First-principles data

With PBEsol, we obtain for the tetragonal CoPt₄Ni₄(100) surface in I4/mmm (4.0 Å film) a net moment of 0.8 μB per atom.
With r²SCAN+rVV10, we obtain for monoclinic CoCu₂Al in C2/m a net moment of 0.3 μB per atom.
Calculations on the trigonal LaIrSbO₆(112̄0) surface in P312 (5.3 Å film) with HSEsol yield a net moment of 0.1 μB per atom.
With HISS, we obtain for the monoclinic Fe₂Ir₅Ni₂(100) surface in C2/m (10.5 Å film) (remark: not the ground state) a net moment of 1.3 μB per atom.
Calculations on the cubic VCrMnSi(110) surface in F4̄3m (8.0 Å film) with PBEsol (remark: doubtful) yield a net moment of 0.5 μB per atom.
Calculations on a free-standing 2D crystal of triclinic CoSb₂O₃Br₂ in P1̄ (2 layers) with r²SCAN+rVV10 (remark: not the ground state) yield a net moment of 0.4 μB per atom.
Calculations on the (001) surface of IrIn2O6 in P42/mnm (9.8 Å film) with r2SCAN yield a net moment of 0.3 μB per atom.
With PBEsol, we obtain for monoclinic SrAgVTe₃ in P2₁/m a net moment of 0.3 μB per atom.